First-principles data

According to vdW-DF2, the (11-20) surface of MgSnN2 (P3m1) (8.6 Å film) has an E_vac − E_CBM of 5.01 eV.
According to SevenNet-0 (machine-learned potential), a manganese substitutional on lithium in CsLi2Cl3 (Cmcm, No. 63) (1 in 8) has an energy of substitution of 2.34 eV.